Calculated properties

Compound, Symmetry, System, Theory, Remark, Result, experiment
Ba2SrGa, P4/mmm, -, r²SCAN, -, DOS at the Fermi level 0.60 per eV per atom; bare Sommerfeld coefficient 5.68 mJ/(mol K²), -
NiIrTe4, P2/m, -, r2SCAN+rVV10, -, main component V_zz of the EFG tensor at Ir 9.08 ×10²¹ V/m²; η of the EFG at Ir 0.60, -
CaMn(PO4)2, "C2/m, No. 12", -, r2SCAN + SOC, -, μ_orb of Mn (spins ∥ [−0.35 0.09 1]) -0.015 Bohr magnetons; μ_orb of Mn (spins ∥ [1 −0.70 0.52]) -0.016 Bohr magnetons, -
rock-salt LuN, -, on the r2SCAN structure, G₀W₀@HSE06, -, calculated VBM–CBM gap 1.3 eV, band gap = 1.6 eV (rock-salt)
LiY3Si2O8F2, "C2/c, No. 15", holes, r2SCAN + SOC, "The holes are so heavy that they may hop rather than move in bands, which the calculation assumes", Seebeck coefficient S at T = 300 K and doping concentration 1e+21 cm⁻³ 146 uV/K, -
SrNiRuAs2, "I-4m2, No. 119", -, r2SCAN + SOC, -, μ_orb of Ni (spins ∥ c) 0.008 Bohr magnetons, -
Ba3Ta6Si4O26, "P-62m, No. 189", at 600 K, r²SCAN, -, upper cut-off frequency enclosing 50% of the integrated spectral thermal conductivity κ(ω) for 100 nm grains 73 cm^-1; upper cut-off frequency enclosing 90% of the integrated spectral thermal conductivity κ(ω) for 100 nm grains 577 cm^-1, -
ScSbTe3, Pnma, -, r2SCAN + SOC, "The undoped crystal's own electrons and holes change the coefficient by 10 μV/K or more up to 10¹⁸ per cm³ at 600 K and up to 10¹⁹ at 900 K, and the second set's often at heavier doping and lower temperature too. Those values hang on the gap, and on giving electrons and holes the same relaxation time. r2SCAN usually makes a gap too narrow. HSE06 gives these bands a gap of 0.95 eV", S_undoped(300 K) with DOS scattering 57 uV/K, -
Yb/Ge(100), -, -, r²SCAN, -, interface energy E_int -2.04 J m⁻², -
Rb3In3RhO8, R-3m, -, r2SCAN shifted to the HSE06 gap, -, n_o(589 nm) 2.12; n_c(589 nm) 1.85, -
Cr4GaC2P, "P-6m2, No. 187", -, r2SCAN + SOC, -, magnetocrystalline anisotropy coefficient 0.15 MJ/m³; magneto-crystalline anisotropy energy E_MCA 0.022 meV per magnetic atom, -
Ta3Co3C, "Fd-3m, No. 227", -, r²SCAN, has imaginary modes; without LO-TO splitting, highest phonon wavenumber at q = 0 (without LO–TO splitting) 720 cm^-1, -
MgAgAu2, Pmmn, -, r²SCAN, -, main component V_zz of the EFG tensor at Au -6.62 ×10²¹ V/m²; η of the EFG at Au 0.13; Au quadrupolar coupling constant C_Q (absolute value) 87.5 MHz; highest ν_NQR(Au) 43.9 MHz, -
V4GePN2, "P-6m2, No. 187", -, r2SCAN + SOC, -, magnetocrystalline anisotropy coefficient -0.056 MJ/m³; magneto-crystalline anisotropy energy E_MCA -0.0081 meV per magnetic atom, -
Mg8PtAu2, "C2/m, No. 12", -, r²SCAN, -, main component V_zz of the EFG tensor at Pt -6.98 ×10²¹ V/m²; η of the EFG at Pt 0.29; main component V_zz of the EFG tensor at Au 8.97 ×10²¹ V/m²; η of the EFG at Au 0.83; Au quadrupolar coupling constant C_Q (absolute value) 119 MHz; highest ν_NQR(Au) 65.8 MHz, -
CrMn2Rh, "P4/mmm, No. 123", -, r²SCAN, "may be wrong, to judge by measurements", spin wave stiffness D 870 meV Å²; exchange stiffness coefficient 31 pJ/m, -